First-principles data

HSE06 hybrid DFT predicts that the point defect Pt<sub>Ge</sub> in diamond-cubic Ge [Fd-3m, #227] (at the measured lattice, charge +1, spin 1/2, about C3v symmetry, nucleus: Pt with 4 Ge at 2.41 Å, part of the defect and with the most spin) (remark: transition-metal guests' couplings missed their lab check; sensitive to the k-mesh; much of the isotropic part may be the PAW potential's error; rough, as it's sensitive to the k-mesh; the orbital term is left out, and may be large) has a smallest-magnitude principal value of the ¹⁹⁵Pt hyperfine tensor of 227 MHz, an intermediate-magnitude principal value of the ¹⁹⁵Pt hyperfine tensor of -541 MHz, a largest-magnitude principal value of the ¹⁹⁵Pt hyperfine tensor of -541 MHz and a core-polarisation contribution to the ¹⁹⁵Pt Fermi-contact hyperfine constant of -158 MHz.